With optB88-vdW//r2SCAN+rVV10, we obtain for the reaction [C6H13S]* + HfCl4 → Cl* + [C6H13S]HfCl3 at a full inhibitor layer of hexanethiol (bound by HexSH → C6H13S* + ½ H2; 6.1 per nm²), less one molecule per cell, on W(110) (clean surface) (cell footprint 1.48 nm²) (remark: not checked against measurements; from a constrained structure, not a true saddle; the reference layer relaxed to a lower form; the top may be a constrained point on the way into the layer) an apparent barrier (transition state vs. separated reactants) of 1.70 eV. With rev-vdW-DF2//r2SCAN+rVV10, we obtain for the reaction Ru(PhEt)(Et-chd) → Ru(PhEt)* + Et-chd (Ru(PhEt)(Et-chd) = (1-ethyl-1,4-cyclohexadiene)(ethylbenzene)ruthenium) at a full inhibitor layer of butanal (bound by butanal → C4H8O*; 0.9 per nm²) on a-Si3N4 with an areal density of 4.3 per nm² for NH2 and 4.3 per nm² for NH (cell footprint 1.16 nm²) (remark: not checked against measurements; from a constrained structure, not a true saddle; its edge-sharing tetrahedra may be unusually reactive; one patch of a glass that a learned potential made; the slab has a lower form) an apparent barrier (transition state vs. separated reactants) of 0.80 eV, an Ea from the adsorbed state of 1.74 eV and a ΔETS, inhibited minus uninhibited surface, each at its best site of -0.70 eV. With rev-vdW-DF2//r2SCAN+rVV10, we obtain for the reaction O-H* + AlMe2(OiPr) → O-AlMe(OiPr)* + CH4 (AlMe2(OiPr) = isopropoxodimethylaluminium) at a full inhibitor layer of bis(dimethylamino)dimethylsilane (bound by SiMe2(NMe2)2 + H* → SiC4H12N* + C2H7N; 1.8 per nm²), less one molecule per cell, on a-Al2O3 with a surface OH coverage of 7.2 per nm² (cell footprint 1.11 nm²) (remark: not checked against measurements; one patch of a glass that a learned potential made; the slab has a lower form) an apparent barrier (transition state vs. separated reactants) of -1.63 eV, an Ea from the adsorbed state of 0.57 eV, a ΔETS, inhibited minus uninhibited surface, each at its best site of -0.03 eV, an E(adsorbed products) − E(separated reactants) of -3.23 eV and a net reaction energy with reactants and products at infinite separation of -3.05 eV. With optB88-vdW//r2SCAN+rVV10, we obtain for the reaction HfCp(NMe2)3 → C11H22HfN3* + H* (by C-H scission; HfCp(NMe2)3 = (cyclopentadienyl)tris(dimethylamido)hafnium) at a full inhibitor layer of ethanol (bound by EtOH → C2H5O* + ½ H2; 5.7 per nm²), less one molecule per cell, on Ru(0001) (clean surface) (cell footprint 1.57 nm²) (remark: not checked against measurements; an unconfirmed saddle; the inhibitors move aside, over an unknown barrier) an apparent barrier (transition state vs. separated reactants) of 0.34 eV, an Ea from the adsorbed state of 1.20 eV and a ΔETS, inhibited minus uninhibited surface, each at its best site of 2.51 eV. Calculations on the reaction O-[C5H15N2Si]* + MoCl5 → O-MoCl4* + [C5H15N2Si]Cl at a full inhibitor layer of tris(dimethylamino)(methyl)silane (bound by SiMe(NMe2)3 + H* → SiC5H15N2* + C2H7N; 1.4 per nm²) on a-SiO2 with a surface OH coverage of 4.1 per nm² (cell footprint 1.45 nm²) with optB88-vdW//r2SCAN+rVV10 (remark: not checked against measurements; one patch of a glass that a learned potential made; the slab has a lower form) yield an apparent barrier (transition state vs. separated reactants) of 1.03 eV, an E(adsorbed products) − E(separated reactants) of -0.18 eV and a net reaction energy with reactants and products at infinite separation of 0.42 eV. With r2SCAN+rVV10, we obtain for the reaction [C2H5O]* + Hf(NMe2)4 → NMe2* + [C2H5O]Hf(NMe2)3 (Hf(NMe2)4 = tetrakis(dimethylamido)hafnium) at a full inhibitor layer of ethanol (bound by EtOH + OH* → C2H5O* + H2O; 5.9 per nm²), less one molecule per cell, on a-HfO2 with a surface OH coverage of 6.7 per nm² (cell footprint 1.19 nm²) (remark: not checked against measurements; a higher saddle may lie on the way; an unconfirmed saddle; one patch of a glass that a learned potential made) an apparent barrier (transition state vs. separated reactants) of 1.11 eV and an Ea from the adsorbed state of 1.95 eV.